Compound; Space group; Case; Functional; Remark; Result
W₃Ti₂Si₂C₇; R3m; at 3 GPa; r²SCAN; -; relative change in volume ΔV/V0 -1.343 %
Fe₂Co₃Pd₄; C2/m; -; EAM (force field); -; atomic volume 13 Å^3/atom
Mo₃VS₃Se₅; P3m1; -; r2SCAN+D3(BJ); -; "mean density of states in a window of roughly ±0.4 eV centred on EF 0.203 states/eV per atom; DOS spin polarization near EF -17.14 %; largest on-site spin moment 1.021 μ_B"
NbVRh₆; P-6m2; -; MACE-MPA-0 (machine-learned potential); -; bulk modulus 255 GPa
CsTiSe₂; C2/c; (100) in-plane biaxial strain of -2%; MGGAC; -; largest on-site spin moment 0.908 μ_B
Mg₄Zr₄Pd₇Pt; Cm; -; GGA-PBEsol; -; atomic volume 18 Å^3/atom
MnSn₂O₂Cl₂; C2/m; magnetic moments in a 120° spiral; B3LYP; -; calculated energy gap 3.7 eV
infinite-layer SrCuO2; P4/mmm; -; SevenNet-l3i5 (machine-learned potential); -; bulk modulus 110 GPa
GdSn; Pm-3m; fixed LaSn cell; HSE; -; calculated energy gap 0.0 eV
CmPt2; Fd-3m; at 12 GPa; r²SCAN; -; "mean density of states in a window of roughly ±0.2 eV centred on EF 0.364 states/eV per atom; DOS spin polarization near EF 18.66 %; largest on-site spin moment 6.835 μ_B"
Ga2AlP3; C222; -; MS2; -; calculated Eg (direct) 1.969 eV
Cd₂ZnSe₂Te; P3m1; -; HSE; -; calculated energy gap 1.5 eV
C₃₀H₁₈; P2₁/c; at 6 GPa; r2SCAN+rVV10; doubtful; orientationally averaged effective hole mass (harmonic average) 0.757 m_e
Ni₂GeSi; P4/nmm; +3% (001) biaxial strain, out-of-plane dimension fixed; GGA-PBEsol; -; mean in-plane stress σ∥ (positive = tensile) 9.231 GPa
In₂SnS; Pmn2₁; fixed In₂SnSe cell; GGA-PBEsol; -; mean density of states in a window of roughly ±0.2 eV centred on EF 0.142 states/eV per atom
Ba₂ZnAsBi; Cmc2₁; -; r²SCAN; -; mean density of states in a window of roughly ±0.2 eV centred on EF 0.216 states/eV per atom